Simulation summary

[PBEsol] ordered Mg0.25Cd0.75Se [R3m]: computed Eg^dir = 0.808 eV